Computed values

* GaAlNP in Pmc2$_1$: GGA-PBEsol volume per atom 15.0 Å³ per atom
* AsAlO$_3$ in R3m, external pressure of 6 GPa: GGA-PBE volume per atom 11.1 Å³ per atom